Computed values

Q: What does r2SCAN give for a (1 0 0) slab of Al₂BP₃ in No. 44 (9.0 Å film)?
A: The surface energy is 1.0 J/m².

Q: What does optB86b-vdW give for a (1 1 0) slab of Y₂Nb₂C₃ in No. 12 (9.7 Å film) (remark: doubtful: it includes the strain energy of another functional's geometry)?
A: The surface energy is 2.3 J/m².

Task: estimate the optB88-vdW result for a (1 0 0) slab of ZrRuAl in No. 63 (8.2 Å film) (remark: doubtful: it includes the strain energy of another functional's geometry).
Answer: surface energy 2.1 J/m²

Q: What does SevenNet-0 (machine-learned potential) give for a (1 0 0) slab of HfWO₄ in No. 65 (10.2 Å film)?
A: The surface energy is 1.1 J/m².

Task: estimate the PBEsol result for a (0 1 0) slab of ordered CdSe₀.₅Te₀.₅ in No. 26 (7.7 Å film).
Answer: surface energy 0.2 J/m²

Q: What does r2SCAN give for a (112̄0) slab of ordered Rb₀.₈K₀.₂H in No. 166 (6.2 Å film)?
A: The surface energy is 0.3 J/m².

Q: What does HSE06 give for a (1 1 0) slab of TaSi₂C₃ in No. 36 (4.9 Å film) (remark: doubtful: it includes the strain energy of another functional's geometry)?
A: The surface energy is 2.4 J/m².

Task: estimate the r2SCAN result for a (101̄0) slab of Rb₂NaP in No. 194 (13.7 Å film).
Answer: surface energy 0.4 J/m²